First-principles data

We ran r2SCAN on In2NP (P3m1) and found that its lattice constant a is 3.848 Å and its lattice constant c is 25.39 Å.
When PbClBr (Pnma) is calculated with HSE06, the lattice constant a is 7.898 Å, the lattice constant b is 4.619 Å and the lattice constant c is 9.501 Å.
We ran r2SCAN on In5Al2SiSb6 (P1) (far pair) and found that its lattice constant a is 7.813 Å, its lattice constant b is 7.788 Å, its lattice constant c is 16.14 Å and its shortest distance between the two Si atoms is 7.675 Å.
When ordered NiGe0.5Si0.5 (Pmc2_1) is calculated with r2SCAN, the lattice constant a is 3.377 Å, the lattice constant b is 5.707 Å, the lattice constant c is 5.229 Å, the density is 7.188 g/cm³, the mean distance to the nearest neighbour is 2.292 Å and the shortest distance between two atoms is 2.268 Å.
We ran r2SCAN on La2AgF8 (C2/m) and found that its lattice constant a is 7.569 Å, its lattice constant b is 11.33 Å and its lattice constant c is 4.422 Å.
When P substituting for As in Sr2Ru2As2N (C2/m) (1 in 8) is calculated with r2SCAN, the lattice constant a is 11.49 Å, the lattice constant b is 4.000 Å, the lattice constant c is 7.196 Å, the mean distance from the doped site to its 3 nearest neighbours is 2.329 Å and the change in volume per atom is -0.787 %.
When antimony on the selenium site (Sb_{Se}) (site 1 of 6) in NbMo3Se6Te2 (P1) (substitution level 1/12) is calculated with r2SCAN+D3(BJ), the lattice constant a is 3.396 Å, the lattice constant b is 5.911 Å, the lattice constant c is 13.71 Å, the mean distance from the doped site to its 3 nearest neighbours is 2.740 Å and the change in volume per atom is 0.150 %.
We ran r2SCAN on NaAg4Cl5 (I4/mmm) and found that its lattice constant a is 3.925 Å, its lattice constant c is 27.73 Å, its density is 4.913 g/cm³, its mean distance to the nearest neighbour is 2.767 Å and its shortest distance between two atoms is 2.762 Å.